First-principles data

r²SCAN+rVV10 predicts that NbSeTa [P4/nmm] has a wavelength of the reflectance dip of 440 nm and a R at the reflectance dip of 39 %. r²SCAN gives Cu₄NaSb₂ [R-3m] a wavelength of the reflectance dip of 660 nm and a R at the reflectance dip of 39 %. r²SCAN predicts that AuBe₄Cu [F-43m] has a wavelength of the reflectance dip of 450 nm and a R at the reflectance dip of 36 %. r²SCAN gives CuPtTi [I4mm] a wavelength of the reflectance dip of 570 nm and a R at the reflectance dip of 43 %. r²SCAN gives NbNiTi [Ima2] a wavelength of the reflectance dip of 390 nm and a R at the reflectance dip of 53 %. r²SCAN gives IrMg₄PdSi₂ [P-6m2] a wavelength of the reflectance dip of 720 nm and a R at the reflectance dip of 45 %. r²SCAN gives CaNbIr [P4/nmm] a wavelength of the reflectance dip of 450 nm and a R at the reflectance dip of 33 %. r²SCAN gives AsLaPt [P6₃/mmc] a wavelength of the reflectance dip of 520 nm and a R at the reflectance dip of 38 %. r²SCAN predicts that Ag₄Ge₃InSr₂ [P-4m2] has a wavelength of the reflectance dip of 460 nm and a R at the reflectance dip of 34 %. r²SCAN predicts that AuCaPt₄ [F-43m] has a wavelength of the reflectance dip of 400 nm and a R at the reflectance dip of 52 %. r²SCAN predicts that SrPb2PtO6 [P21/c] has a wavelength of the reflectance dip of 620 nm and a R at the reflectance dip of 14 %. r²SCAN predicts that ScZn3 [Fm-3m] has a wavelength of the reflectance dip of 540 nm and a R at the reflectance dip of 47 %. r²SCAN gives Ca4InGeN2 [Amm2] a wavelength of the reflectance dip of 480 nm and a R at the reflectance dip of 36 %. r²SCAN predicts that Y3RhAl3Sn2 [P-62m] has a wavelength of the reflectance dip of 400 nm and a R at the reflectance dip of 46 %. r²SCAN predicts that CHfNNb [R3m] has a wavelength of the reflectance dip of 420 nm and a R at the reflectance dip of 26 %. r²SCAN gives TiPd4Al3 [R-3m] a wavelength of the reflectance dip of 400 nm and a R at the reflectance dip of 35 %. r²SCAN gives Li2NiSi3 [P63/mmc] a wavelength of the reflectance dip of 480 nm and a R at the reflectance dip of 55 %. r²SCAN predicts that Ag₃In₄MgSr₂ [P-4m2] has a wavelength of the reflectance dip of 410 nm and a R at the reflectance dip of 43 %. r²SCAN predicts that TaPd5 [Cmmm] has a wavelength of the reflectance dip of 520 nm and a R at the reflectance dip of 57 %. r²SCAN gives CrFeRh₂ [I-4m2] a wavelength of the reflectance dip of 520 nm and a R at the reflectance dip of 59 %. r²SCAN predicts that AlGa₃Pt₄Y₂ [P-4m2] has a wavelength of the reflectance dip of 420 nm and a R at the reflectance dip of 34 %. r²SCAN predicts that PdCu5Al2 [Pbam] has a wavelength of the reflectance dip of 480 nm and a R at the reflectance dip of 43 %. r²SCAN gives Y2Ni4GaSn3 [P-4m2] a wavelength of the reflectance dip of 400 nm and a R at the reflectance dip of 37 %. r²SCAN gives CuP₂Sm [I4/mmm] a wavelength of the reflectance dip of 420 nm and a R at the reflectance dip of 39 %. r²SCAN predicts that HoRh3C [Pm-3m] has a wavelength of the reflectance dip of 740 nm and a R at the reflectance dip of 48 %. r²SCAN predicts that Sc2RuZn [Fm-3m] has a wavelength of the reflectance dip of 400 nm and a R at the reflectance dip of 40 %. r²SCAN predicts that Sc2TiIr3 [Cmmm] has a wavelength of the reflectance dip of 480 nm and a R at the reflectance dip of 43 %. r²SCAN predicts that VGaAl [Cmmm] has a wavelength of the reflectance dip of 520 nm and a R at the reflectance dip of 49 %. r²SCAN gives LaRu₂Ta₂ [I4/mmm] a wavelength of the reflectance dip of 490 nm and a R at the reflectance dip of 49 %. r²SCAN predicts that AuMg₄PdPt₂ [R-3m] has a wavelength of the reflectance dip of 570 nm and a R at the reflectance dip of 64 %. r²SCAN gives CaPbPd [P-62m] a wavelength of the reflectance dip of 400 nm and a R at the reflectance dip of 39 %. r²SCAN gives CoNi2ZnN [P4/mmm] a wavelength of the reflectance dip of 470 nm and a R at the reflectance dip of 35 %.